Calculated properties

| Formula | Symmetry | Case | Method | Remark | Result |
|---|---|---|---|---|---|
| TaIrTe4 | - | niobium at the tantalum position in a sheet, 16.7% Nb doping | DFT-PBEsol | doubtful: the k-points may have missed a band edge, or a crossing of bands | ionization potential (IP) 4.45 eV |
| L10 FePt | P4/mmm | (110) surface, 11.4 Å film | DFT-PBE | - | work function φ 4.91 eV |
| PtPdGe2(010) slab | Pmc21, no. 26 | 6.3-Å-thick slab | DFT-PBE | - | specific surface energy 1.46 J m⁻² |
| PtCu3 | Pm-3m | (111) surface, 4.3 Å film | PET-MAD-S 1.6 (machine-learned potential) | - | specific surface energy 1.69 J m⁻² |
| PbSiAs2 | R3m, no. 160 | - | optB86b-vdW | doubtful: it includes the strain energy of another functional's geometry | E_form 0.15 eV per atom |
| InGaCuO4 | R3m | neutral In vacancy, 28-atom cell | DFT-r2SCAN | - | electronic density of states near the Fermi level (within about 0.4 eV) 0.307 states/eV per atom; spin polarization P close to the Fermi level 24.78 %; total spin moment per cell 2.419 Bohr magnetons; maximum local spin moment 0.725 Bohr magnetons |
| InGaS3(010) slab | Cm, no. 8 | 3.8-Å-thick slab | HSE06@PBE | - | electron affinity (EA) 3.64 eV |
| Y2Sc3AlN6 | C2/m, no. 12 | - | PET-OMat-S (machine-learned potential) | - | incompressibility 182 GPa |
| TaSnSe4 | P-3m1, no. 164 | - | PBE+D3(BJ) | - | lattice parameter a 3.646 Å; unit-cell edge length c 12.14 Å |
| Mg2SiGeP4 | I-4, no. 82 | - | DFT-PBEsol | - | volume 21.3 A^3/atom |
| Sn2Ge2SSe3 | Pm, no. 6 | - | GLLB-SC | - | hole eff. mass (directional harmonic avg.) 0.483 mₑ |
| In2TeSe | Cm, no. 8 | two-dimensional crystal, 2 monolayers | PBE+D3(BJ) | doubtful | electron affinity (EA) 4.31 eV |